First-principles data

Crystal; Space group; System; Method; Result
Y₂Si₂O₇ (yttrium disilicate); C2/m; in the unit cell of Sc₂Si₂O₇; revTPSS; calculated lowest direct band-gap energy E_dir 5.384 eV
NiSn; Pm-3m; -; DFT-PBE; "electronic density of states near the Fermi level (within about 0.2 eV) 0.551 states/eV per atom; average band velocity magnitude at E_F 6.058 10⁵ m/s"
TiNbO₄; Pmn2₁; biaxially strained by +1.2% in the (100) plane; DFT-PBEsol; "electronic density of states near the Fermi level (within about 0.4 eV) 0.399 states/eV per atom; strain-induced change in total energy 3.474 meV per atom; average in-plane stress (tensile positive) 4.493 GPa"
Cs₂PbPBr; Cmmm; -; SCAN; calculated electronic band gap 0.00 eV